## ordered Cd0.5Zn0.5Te [#33], -3.6% uniaxial strain along [001], other dimensions held
bond-order (force field) results
E_strain: 10.84 meV atom⁻¹
σ_uniaxial (tensile > 0): -3.247 GPa

## ZrTa4Mo [#38], +1.5% biaxial strain in the (010) plane
CHGNet 0.3.0 (machine-learned potential) results
E_strain: 2.871 meV atom⁻¹
mean in-plane stress (negative in compression): 1.667 GPa

## CsNiRhCl6 [#162], +1.5% shear strain between [11-20] and [1-100]
MACE-MPA-0 (machine-learned potential) results
E_strain: 0.266 meV atom⁻¹
τ_shear: 0.187 GPa

## ordered In0.4Ga0.6P0.8Sb0.2 [#160], -3% uniaxial strain along [11-20]
BEEF-vdW results
E_strain: 6.164 meV atom⁻¹
σ_uniaxial (tensile > 0): -2.753 GPa

## Pt5Zn3 [#65], -2% uniaxial strain along [001]
MACE-MPA-0 (machine-learned potential) results
E_strain: 2.359 meV atom⁻¹
σ_uniaxial (tensile > 0): -2.462 GPa

## GeSi5 [#164], +1% uniaxial strain along [0001]
Tersoff (force field) results
E_strain: 1.038 meV atom⁻¹
σ_uniaxial (tensile > 0): 1.628 GPa

## C5H8F4N2O [#15], +1.5% biaxial strain in the (001) plane
r2SCAN+rVV10 results
E_strain: 0.319 meV atom⁻¹
mean in-plane stress (negative in compression): 0.332 GPa

## LaYO3 [#148], +1.5% biaxial strain in the (11-20) plane
DFT-r2SCAN results
E_strain: 3.769 meV atom⁻¹
mean in-plane stress (negative in compression): 2.464 GPa